DFT results

Crystal & Case & Theory & Remark & Result \\
\hline
0°-aligned H-MoTe2 homobilayer with the top layer's anions over the bottom layer's cations (AbA BcB) & biaxially strained by -4%, stacking written from the bottom layer up, anion sites capitalized & rev-vdW-DF2 & not checked against measurements & electrostatic potential step (vacuum above minus below) -35.6 mV; interlayer shear mode of rigid layers 14.8 cm-1; interlayer breathing mode of rigid layers 24.0 cm-1; splitting of the top two valence bands at K 43 meV; mean electrostatic potential at the upper layer's atoms minus the lower's -31.7 mV \\
antiparallel bilayer of WSi2N4 on MoSi2N4 midway between AbBcBbA BaAcAaB and AbBcBbA CbBaBbC stacking & site letters run upward, cations lowercase and anions uppercase, layers constrained to equal in-plane lattice constants & optB86b-vdW & not checked against measurements & electrostatic potential step (vacuum above minus below) 1.8 mV \\
bilayer of α-In2Se3 (fourfold side down) in AbBcA BaAcB stacking & atomic planes listed from the bottom, A/B/C for anions and a/b/c for cations & r2SCAN+rVV10 & not checked against measurements; rough, as the gap is nearly or fully closed; a layer's own planes slip at some shifts, so it may keep its form only by symmetry & electrostatic potential step (vacuum above minus below) -2493.0 mV; electron transfer from the lower layer to the upper -5.15 ×10¹² cm⁻² \\
AbA CbC-stacked heterobilayer of Janus H-WSTe (S-W-Te from bottom to top) on MoSe2 & site letters run upward, cations lowercase and anions uppercase, layers constrained to equal in-plane lattice constants & rev-vdW-DF2 & not checked against measurements & electrostatic potential step (vacuum above minus below) 1346.2 mV; interlayer shear mode of rigid layers 14.4 cm-1; interlayer breathing mode of rigid layers 26.0 cm-1 \\
a bilayer of H-WSTe (S-W-Te from the bottom) on WSe2 in AbA BaB stacking & sites lettered from the bottom, anions in capitals, strained to a common lattice & HSE06-D3(BJ) on r2SCAN+rVV10 geometries & not checked against measurements & electrostatic potential step (vacuum above minus below) 1479.4 mV \\
4-layer WSe2 film with an AbA/BcB/AbA/BaB stacking sequence & atomic planes listed from the bottom, A/B/C for anions and a/b/c for cations & HSE06-D3(BJ) on r2SCAN+rVV10 geometries & not checked against measurements & electrostatic potential step (vacuum above minus below) 0.4 mV; out-of-plane 2D polarization (positive upward) 0.004 pC/m \\
R-stacked bilayer of trigonal prismatic WS2 with the top-layer anions directly above the bottom-layer metal atoms & out-of-plane pressure of 8 GPa, stacking labeled bottom to top, anions in uppercase & HSE06-D3(BJ) on r2SCAN+rVV10 geometries & not checked against measurements & electrostatic potential step (vacuum above minus below) -136.0 mV \\
parallel bilayer of boron phosphide on MoS2 in AbA Bc stacking & site letters run upward, cations lowercase and anions uppercase, layers constrained to equal in-plane lattice constants & HSE06-D3(BJ) on r2SCAN+rVV10 geometries & not checked against measurements & electrostatic potential step (vacuum above minus below) 179.6 mV \\
4-layer-thick MoSe2 sheet with the atomic-plane sequence AbA BaB AcA CaC & atomic planes listed from the bottom, A/B/C for anions and a/b/c for cations & HSE06-D3(BJ) on r2SCAN+rVV10 geometries & not checked against measurements & electrostatic potential step (vacuum above minus below) -47.8 mV; out-of-plane 2D polarization (positive upward) -0.423 pC/m \\
parallel bilayer of SnS2 on H-MoTe2 in AbA AbC stacking & site letters run upward, cations lowercase and anions uppercase, layers constrained to equal in-plane lattice constants & optB86b-vdW & not checked against measurements; rough, as the gap is nearly or fully closed & electrostatic potential step (vacuum above minus below) -200.8 mV \\
a 5-layer stack of BN in Ab Bc Cb Ba Ac stacking & sites lettered from the bottom, anions in capitals & HSE06-D3(BJ) on r2SCAN+rVV10 geometries & not checked against measurements & electrostatic potential step (vacuum above minus below) 346.3 mV; out-of-plane 2D polarization (positive upward) 3.066 pC/m \\
bilayer of WSSe (S-W-Se from the bottom) on MoSSe (Se-Mo-S from the bottom) in AbA BaB stacking & site letters run upward, cations lowercase and anions uppercase, layers constrained to equal in-plane lattice constants & optB86b-vdW & not checked against measurements & electrostatic potential step (vacuum above minus below) 14.4 mV; interlayer shear mode of rigid layers 17.0 cm-1; interlayer breathing mode of rigid layers 31.5 cm-1 \\